Computed values

Within DFT-r2SCAN, Bi at the fcc Au Σ9 (221)[11̄0] symmetric tilt GB (solute replacing Au at 1.8 Å from the GB plane, coverage of 1 atom per 0.77 nm²) (remark: this method missed its lab check) is found to have a segregation energy from a substitutional site in bulk Au (negative if bound) of -0.32 eV.